Formula  Symmetry  Case  Method  Remark  Result
wurtzite-structure GaN with 33.3% of its cation sites occupied by In  -  zero stress, one Ga32In16N48 special quasirandom structure (SQS)  r2SCAN  not checked against measurements  a-axis lattice parameter 3.304 Å; c-axis lattice constant 5.361 Å
tellurium-alloyed rutile TiO2 containing 1 Te in place of Ti per 16 formula units  -  stress-free, space group Fmm2, the ideal rutile cell's axes a ≤ b  r2SCAN+rVV10  not checked against measurements; its symmetry isn't settled  cell length a 4.602 Å; b-axis length 4.602 Å; c lattice parameter 2.981 Å; volume per formula unit 31.57 Å³; maximum deviation of the cell angles from 90° 0.1 °
cation-deficient wurtzite ZnO with 2.08% of cation sites vacant to compensate Si on 2.08% of cation sites  -  zero stress, one Zn46SiO48 special quasirandom structure (SQS)  LDA  not checked against measurements  a-axis lattice parameter 3.186 Å; c-axis lattice constant 5.141 Å
SrTiO3/CaHfO3 superlattice (perovskite structure, (111) orientation)  -  2 and 2 cation planes in turn, stress-free, space group R3, pseudocubic axes a ≤ b ≤ c  r2SCAN+rVV10  not checked against measurements  cell length a 3.961 Å; b-axis length 3.961 Å; c lattice parameter 3.961 Å; volume per formula unit 62.12 Å³; average bond angle at anions shared by neighboring octahedra 157.5 °; maximum deviation of the cell angles from 90° 0.5 °
halite-type Al0.67Sc0.33N with lutetium replacing 2.08% of the host cations  -  zero stress, one Al31Sc16LuN48 special quasirandom structure (SQS)  LDA  not checked against measurements  a-axis lattice parameter 4.193 Å
layered hexagonal Al0.67Sc0.33N doped with 8.33 cat% La, held flat  -  wz (0001) in-plane lattice, ε_∥ = -1%, 1 SQS, Al28Sc16La4N48  PBEsol  not checked against measurements  a-axis lattice parameter 3.300 Å; c-axis lattice constant 4.626 Å
Nb3Ru5B2  P4/mbm  -  r2SCAN  -  a-axis length 9.407 Å; c lattice constant 3.000 Å
layered hexagonal (held flat) AlN with Sc on 41.7% of the cation sites  -  stress-free, one quasi-random Al28Sc20N48 cell  PBEsol  -  a-axis lattice parameter 3.469 Å; c-axis lattice constant 4.293 Å
cation-deficient wurtzite AlN with 2.08% of cation sites vacant to compensate Hf on 6.25% of cation sites  -  (0001) film, 0% epitaxial strain, one Al44Hf3N48 SQS supercell  r2SCAN  not checked against measurements  a-axis lattice parameter 3.142 Å; c-axis lattice constant 5.003 Å
layered hexagonal phase of GaN containing magnesium at 12.5% and titanium at 12.5% of the cation sites, constrained to stay flat  -  zero stress, one Ga36Mg6Ti6N48 special quasirandom structure (SQS)  r2SCAN  not checked against measurements  a-axis lattice parameter 3.360 Å; c-axis lattice constant 4.591 Å
layered hexagonal Al0.75Sc0.25N doped with 8.33 cat% B, held flat  -  zero stress, one Al32Sc12B4N48 special quasirandom structure (SQS)  PBEsol  not checked against measurements  a-axis lattice parameter 3.356 Å; c-axis lattice constant 4.323 Å
wurtzite-structure Al0.75Sc0.25N with 16.7% of its cation sites occupied by Y  -  zero stress, one Al28Sc12Y8N48 special quasirandom structure (SQS)  r2SCAN+rVV10  not checked against measurements  a-axis lattice parameter 3.352 Å; c-axis lattice constant 5.059 Å